Calculated properties

Compound	Symmetry	Functional	Remark	Result
ThMn12-type YFe₁₂	-	r2SCAN meta-GGA	-	magnetic moment at the Y site -0.39 μ_B
KLiBi2F8	P-1	r2SCAN meta-GGA	-	electron effective mass m* 0.64 m0
Ca₂Bi₂O₂Se₃	#12	r2SCAN shifted to the HSE06 gap + spin-orbit coupling	-	refractive index at 589 nm at 8° to the c axis 2.72; refractive index at 589 nm for light polarized along b 4.83; refractive index at 589 nm for light polarized almost perpendicular to the bc plane 5.25
MgFeAlO₄	#91	r2SCAN+U	-	mean Bader atomic volume of magnesium 4.4 Å^3; mean Bader atomic volume of iron 9.3 Å^3; mean Bader atomic volume of aluminum 3.2 Å^3; mean Bader atomic volume of oxygen 13.1 Å^3
Cu3InS4	I-42m	r2SCAN meta-GGA	-	interband contribution to ε_2 at 0.5 eV 35; interband contribution to ε_2 at 0.75 eV 14; interband contribution to ε_2 at 1 eV 5.2; interband contribution to ε_2 at 1.25 eV 2.1; interband contribution to ε_2 at 1.5 eV 0.83; interband contribution to ε_2 at 2 eV 0.45
Ca₃Ce₂ZrN₆	#12	r2SCAN shifted to the HSE06 gap	-	theoretical excess of the optical onset over the energy gap 0.00 eV; optical absorption edge at 10 μm⁻¹ (direct transitions only) 2.47 eV; α at 589 nm (direct transitions only) 0.00 per μm; ideal PCE at 0.5 μm absorber thickness (direct transitions only) 18.2 %
Th2In	I4/mcm	r2SCAN meta-GGA	-	Fermi-level density of states 0.81 per eV per atom
Hg2PdF4	Immm	HSE06 hybrid DFT	-	theoretical lowest direct bandgap 2.98 eV; theoretical band gap with SOC 2.90 eV; theoretical minimum direct band gap with spin-orbit coupling 2.98 eV
Mo₄Rh₅Zn	#123	r2SCAN meta-GGA	-	incompressibility 265 GPa
ScPd₂Ga₂	#59	r2SCAN meta-GGA	-	mean Bader charge on scandium atoms 1.61 e; mean Bader charge on palladium atoms -0.94 e; mean Bader charge on gallium atoms 0.13 e
K4AsBr	I41/amd	r2SCAN+rVV10	-	mean Bader atomic volume of potassium 26.6 Å^3; mean Bader atomic volume of arsenic 70.8 Å^3; mean Bader atomic volume of bromine 53.0 Å^3
LiYbBi	#62	r2SCAN+rVV10	-	Re ε_r at 633 nm wavelength 14; ε″(633 nm) 4.8
Ag2GaAl2	R-3m	r2SCAN meta-GGA	metallic, and in good metals electrons carry most of the heat	K/G 2.26; speed of sound (longitudinal) 4.66 km/s; shear sound velocity 2.46 km/s; Debye-averaged speed of sound 2.75 km/s; Debye temperature 321 K; minimum lattice thermal conductivity 0.82 W m⁻¹ K⁻¹
VCrAlC	#160	r2SCAN meta-GGA	-	C-site V_zz 0.40 ×10²¹ V/m²; (V_xx − V_yy)/V_zz at the C site 0.59
Tl₂ZnGeCl₆	#148	r2SCAN+rVV10	-	mean Bader atomic volume of thallium 30.8 Å^3; mean Bader atomic volume of zinc 10.2 Å^3; mean Bader atomic volume of germanium 15.2 Å^3; mean Bader atomic volume of chlorine 27.4 Å^3
La4YSe5	I4/m	r2SCAN+rVV10	-	16 component of the elastic stiffness tensor in Voigt notation 32.5 GPa
BaAgCuF₆	#149	r2SCAN meta-GGA	-	energy above the convex hull 61 meV atom⁻¹; cohesive energy 3.98 eV per atom; crystal density 4.69 g/cm^3
ordered Hg₀.₇₅Cd₀.₂₅S	#121	r2SCAN+rVV10	-	valence-band separation E_v1 − E_v2 0.00 eV
ordered FeTe₀.₂₅Se₀.₇₅	#38	r2SCAN+rVV10	-	slope of E_g versus pressure -63.5 meV/GPa; theoretical band gap volume deformation potential 1.47 eV; theoretical volume deformation potential of the minimum direct band gap 1.31 eV; volume dependence of the magnetic moment, ∂ln m/∂ln V 0.19; bulk modulus B 23.1 GPa
BaZn2(SeO3)2Cl2	R-3m	r2SCAN shifted to the HSE06 gap	-	ordinary refractive index at 589 nm 1.89; refractive index n_c at 589 nm 1.84
BaCa2Te3	P-3m1	r2SCAN+rVV10	-	incompressibility 38 GPa
Na₂LiCrBr₆	#146	r2SCAN+U+rVV10	-	enthalpy of formation -1.4 eV per atom
Y₃Cu₄Zn₄	#71	r2SCAN meta-GGA	-	Fermi-level density of states 0.61 per eV per atom
RbO₃	#14	r2SCAN meta-GGA	-	splitting between the top valence band and the next same-spin band 0.00 eV